We ran r2SCAN on the trigonal ZnNi10P3 (11-20) surface (space group P-3m1) (nonmagnetic calculation) and found that its surface formation energy is 1.86 J/m2.
When orthorhombic LaYO3 (space group Pnma) is calculated with HSE06, the computed electronic band gap is 6.31 eV.
When PtIn2 (space group Fm-3m) (compare: mixture) is calculated with LDA against the same mixture relaxed again, the LDA energy relative to the mixture of competing phases is -28 meV/atom.
We ran r²SCAN+U, scaled to measurement on LiNbO3-type TaLiO3 (ion: Mn4+) and found that its r2SCAN+U ²E → ⁴A₂ transition energy of Mn⁴⁺ is 1.84 eV.
When monoclinic Co2TaB2 (space group C2/m) is calculated with r2SCAN, the mass density is 10.96 g/cm^3, the E_compound − E_competing phases is 107 meV/atom, the cohesive energy is 6.35 eV atom⁻¹ and the total density of states (TDOS) at E_F is 0.37 per eV per atom.
When C15 Mo2Zr (space group Fd-3m) is calculated with r2SCAN, the mass density is 8.58 g/cm^3, the E_compound − E_competing phases is -106 meV/atom, the cohesive energy is 5.78 eV atom⁻¹ and the total density of states (TDOS) at E_F is 0.50 per eV per atom. When it is measured, the density is 8.605 g/cm³ (C15 Laves, polycrystal, theoretical density from lattice constant, XRD).
We ran r2SCAN on the tetragonal Al2CuTc (111) surface (space group P4/mmm) and found that its WF is 4.79 eV.
When the orthorhombic MoRb2S4 (102) surface (space group Pnma) is calculated with r²SCAN+rVV10, the surface formation energy is 0.26 J/m2.